Simulation summary

GGA-PBEsol gives Ba$_{2}$CrNbS$_{6}$ [Fm$\bar{3}$m] (remark: not the ground state) an elastic constant C$_{44}$ of 38.22 GPa, a Γ-point frequency of the computational cell's topmost phonon branch of 442.6 cm-1, a maximum atom-resolved spin moment of 2.378 μ_B, a Poisson's ratio from the Hill-averaged bulk and shear moduli of 0.293, a polycrystalline P-wave velocity of 5.253 km/s and a v$_{t}$ (polycrystal) of 2.842 km/s.

PET-OMAD-S (machine-learned potential) predicts that BSi$_{2}$Bi [I$\bar{4}$2d] has an elastic constant C$_{44}$ of 62.49 GPa, a Poisson's ratio from the Hill-averaged bulk and shear moduli of 0.270, a polycrystalline P-wave velocity of 5.006 km/s, a v$_{t}$ (polycrystal) of 2.809 km/s and a Debye temperature from elastic wave velocities of 348.1 K.

PET-OMat-S (machine-learned potential) gives CaZn$_{3}$Al [I4mm] an elastic constant C$_{44}$ of 17.15 GPa, a Poisson's ratio from the Hill-averaged bulk and shear moduli of 0.348, a polycrystalline P-wave velocity of 4.165 km/s, a v$_{t}$ (polycrystal) of 2.011 km/s and a Debye temperature from elastic wave velocities of 249.1 K.

PET-OMAD-S (machine-learned potential) predicts that Li2InO2F [P-3m1] has an elastic constant C$_{44}$ of 35.10 GPa, a Poisson's ratio from the Hill-averaged bulk and shear moduli of 0.279, a polycrystalline P-wave velocity of 5.329 km/s, a v$_{t}$ (polycrystal) of 2.949 km/s and a Debye temperature from elastic wave velocities of 451.1 K.

PET-MAD-S 1.6 (machine-learned potential) gives BaAgGa$_{3}$ [I$\bar{4}$m2] an elastic constant C$_{44}$ of 39.66 GPa, a Poisson's ratio from the Hill-averaged bulk and shear moduli of 0.246, a polycrystalline P-wave velocity of 3.711 km/s, a v$_{t}$ (polycrystal) of 2.155 km/s and a Debye temperature from elastic wave velocities of 251.4 K.

MACE-MPA-0 (machine-learned potential) gives Hf$_{4}$SnC$_{2}$Se [P$\bar{6}$m2] an elastic constant C$_{44}$ of 109.1 GPa, a Poisson's ratio from the Hill-averaged bulk and shear moduli of 0.249, a polycrystalline P-wave velocity of 5.070 km/s, a v$_{t}$ (polycrystal) of 2.930 km/s and a Debye temperature from elastic wave velocities of 378.4 K.

PET-OMat-S (machine-learned potential) predicts that BePb$_{3}$STe$_{3}$ [R3m] has an elastic constant C$_{44}$ of 3.99 GPa, a Poisson's ratio from the Hill-averaged bulk and shear moduli of 0.384, a polycrystalline P-wave velocity of 2.502 km/s, a v$_{t}$ (polycrystal) of 1.086 km/s and a Debye temperature from elastic wave velocities of 111.6 K.

PET-OMat-S (machine-learned potential) predicts that CuGe4SSe4 [R3m] has an elastic constant C$_{44}$ of 1.03 GPa and a Poisson's ratio from the Hill-averaged bulk and shear moduli of 0.378.

GGA-PBEsol gives β1-Cu$_{3}$Al an elastic constant C$_{44}$ of 116.1 GPa and a Poisson's ratio from the Hill-averaged bulk and shear moduli of 0.383.

PET-OMat-S (machine-learned potential) predicts that LaNiBi [P63/mmc] has an elastic constant C$_{44}$ of 36.02 GPa, a Poisson's ratio from the Hill-averaged bulk and shear moduli of 0.345, a polycrystalline P-wave velocity of 3.393 km/s, a v$_{t}$ (polycrystal) of 1.649 km/s and a Debye temperature from elastic wave velocities of 188.4 K.

SevenNet-0 (machine-learned potential) predicts that ZrRuPdSi$_{2}$ [I$\bar{4}$m2] has an elastic constant C$_{44}$ of 10.83 GPa, a Poisson's ratio from the Hill-averaged bulk and shear moduli of 0.437, a polycrystalline P-wave velocity of 5.166 km/s, a v$_{t}$ (polycrystal) of 1.726 km/s and a Debye temperature from elastic wave velocities of 232.8 K.

PET-OMat-S (machine-learned potential) predicts that ordered Cd$_{0.2}$Zn$_{0.8}$S$_{0.2}$Se$_{0.8}$ [I$\bar{4}$m2] has an elastic constant C$_{44}$ of 33.25 GPa, a Poisson's ratio from the Hill-averaged bulk and shear moduli of 0.304, a polycrystalline P-wave velocity of 4.203 km/s, a v$_{t}$ (polycrystal) of 2.229 km/s and a Debye temperature from elastic wave velocities of 256.9 K.